Computed values

We ran vdW-DF2 on CoNiGeSi₃ (R3m) (+1.6% uniaxial deformation along [0001]) and found that its density of states N(E) averaged over approximately EF ± 0.2 eV is 0.296 states/eV per atom, its total energy per atom referenced to zero strain is 1.152 meV per atom and its uniaxial normal stress (compression negative) is 1.434 GPa.
We ran r2SCAN meta-GGA on LaLuScAu₃ (I4/mmm) and found that its ρ_calc is 11.79 g/cc, its nearest-neighbor distance averaged over all atoms is 2.987 Å, its lattice parameter a is 4.978 Å, its unit cell dimension c is 21.59 Å and its average distance from the Au site to the atoms in its nearest-neighbour shell is 3.224 Å.
When CaZnSi (Cmcm) is calculated with r2SCAN meta-GGA, the lattice parameter a is 4.191 Å, the cell parameter along the b axis is 7.265 Å, the unit cell dimension c is 8.295 Å, the ρ_calc is 3.512 g/cc, the nearest-neighbor distance averaged over all atoms is 2.675 Å and the average bond length from Si to its 3 closest atoms is 2.421 Å.
We ran MACE-MPA-0 (machine-learned potential) on PbGeTe₄ (I422) (+1% isotropic strain within the (001) plane) (remark: without LO-TO splitting) and found that its highest-frequency Γ mode without LO–TO splitting is 144 cm-1.